DFT results

- CuGaO<sub>6</sub>SZn (Cc, monoclinic): the study of doping limits (r2SCAN, against HSE06's band edges) E<sub>CBM</sub> − E<sub>pin</sub> for n-type doping 1.45 eV